DFT results

With HSE06 hybrid DFT, we obtain for chalcopyrite copper gallium telluride an average volume per atom of 27.6 Å³ per atom.